Simulation summary

Within DFT (r2SCAN), Clᵢ migration in molybdenum mononitride (Pnma, orthorhombic) (in its equilibrium configuration Cl kicks out a host N atom and occupies its site) (remark: not checked against measurements; the small cell strains the interstitial, raising its energy; the small cell strains the saddle, raising its energy; an unconverged hop may be higher; a lower path may have been missed) is found to have a migration barrier for diffusion in three dimensions (without zero-point energy) of 5.08 eV and a migration barrier for diffusion in three dimensions (with zero-point energy) of 5.06 eV.
Br migration by the interstitial mechanism in TiAl3 (I4/mmm) (at rest Br takes a site of Al and pushes that atom out) was studied in RPBE on rescaled r2SCAN geometries (remark: not checked against measurements), where its migration barrier for diffusion in three dimensions (without zero-point energy) equals 1.20 eV and its migration barrier for diffusion in three dimensions (with zero-point energy from r2SCAN) equals 1.20 eV.
Oᵢ migration in ditungsten carbide (P3̄1m, trigonal) was studied in r2SCAN+rVV10 on rescaled r2SCAN geometries (remark: not checked against measurements), where its migration barrier for diffusion in three dimensions (without zero-point energy) equals 2.04 eV and its migration barrier for diffusion in three dimensions (with zero-point energy from r2SCAN) equals 2.02 eV.
Within DFT (r2SCAN), S migration by the interstitial mechanism in PtAl2 (Fm-3m) (at rest S takes a site of Pt and pushes that atom out) (remark: not checked against measurements; the lowest interstitial has a host atom off its site, which may take a high barrier to reach; in the undisturbed crystal it would dissolve less, bind to vacancies much more strongly and perhaps move faster) is found to have a migration barrier for diffusion in three dimensions (without zero-point energy) of 2.29 eV and a migration barrier for diffusion in three dimensions (with zero-point energy) of 2.30 eV.
Sᵢ migration in trinickel silicide (Pm3̄m, cubic) was studied in DFT (r2SCAN) (remark: not checked against measurements; the small cell strains the interstitial, raising its energy; the small cell strains the saddle, raising its energy; one hop wasn't confirmed by a DFT saddle, so a barrier may be higher), where its migration barrier for diffusion in three dimensions (without zero-point energy) equals 0.49 eV and its migration barrier for diffusion in three dimensions (with zero-point energy) equals 0.48 eV.
I migration by the interstitial mechanism in NiSi (Pnma) (at rest I takes a site of Si and pushes that atom out) was studied in RPBE on rescaled r2SCAN geometries (remark: not checked against measurements; the lowest interstitial has a host atom off its site, which may take a high barrier to reach; the small cell strains the interstitial, raising its energy; the small cell strains the saddle, raising its energy), where its migration barrier for diffusion in three dimensions (without zero-point energy) equals 2.07 eV and its migration barrier for diffusion in three dimensions (with zero-point energy from r2SCAN) equals 2.05 eV.
Within PBEsol on rescaled r2SCAN geometries, Clᵢ migration in tantalum diboride (P6/mmm, hexagonal) (remark: not checked against measurements; the real crystal is probably full of vacancies, unlike this ideal one; the small cell strains the interstitial, raising its energy; the small cell strains the saddle, raising its energy) is found to have a migration barrier for diffusion in three dimensions (without zero-point energy) of 1.16 eV and a migration barrier for diffusion in three dimensions (with zero-point energy from r2SCAN) of 1.14 eV.
Bᵢ migration in molybdenum phosphide (P6̄m2, hexagonal) was studied in DFT (r2SCAN) (remark: not checked against measurements), where its migration barrier for diffusion in three dimensions (without zero-point energy) equals 1.62 eV and its migration barrier for diffusion in three dimensions (with zero-point energy) equals 1.64 eV.
Within r2SCAN+rVV10 on rescaled r2SCAN geometries, Heᵢ migration in tantalum (Im3̄m, cubic) (remark: not checked against measurements) is found to have a migration barrier for diffusion in three dimensions (without zero-point energy) of 0.10 eV and a migration barrier for diffusion in three dimensions (with zero-point energy from r2SCAN) of 0.09 eV.
Nᵢ migration in titanium disilicide (Cmcm, orthorhombic) was studied in RPBE on rescaled r2SCAN geometries (remark: not checked against measurements; an unconverged hop may be higher), where its migration barrier for diffusion in three dimensions (without zero-point energy) equals 1.35 eV and its migration barrier for diffusion in three dimensions (with zero-point energy from r2SCAN) equals 1.32 eV.
Within RPBE on rescaled r2SCAN geometries, Oᵢ migration in nickel disilicide (Fm3̄m, cubic) (remark: not checked against measurements) is found to have a migration barrier for diffusion in three dimensions (without zero-point energy) of 0.86 eV and a migration barrier for diffusion in three dimensions (with zero-point energy from r2SCAN) of 0.82 eV.
Arᵢ migration in cobalt aluminide (Pm3̄m, cubic) was studied in RPBE on rescaled r2SCAN geometries (remark: not checked against measurements; run without spin, though r2SCAN would give the crystal moments; the small cell strains the interstitial, raising its energy; the small cell strains the saddle, raising its energy), where its migration barrier for diffusion in three dimensions (without zero-point energy) equals 0.26 eV and its migration barrier for diffusion in three dimensions (with zero-point energy from r2SCAN) equals 0.24 eV.